| Compound | Method | Valence band offset Ev(Li3P) − Ev(GeS) [eV] | Conduction band offset Ec(Li3P) − Ec(GeS) [eV] |
|---|---|---|---|
| hexagonal Li3P(0001)/orthorhombic GeS(100) heterointerface | r²SCAN+rVV10 with HSE06 band edges | -0.154 | -0.558 |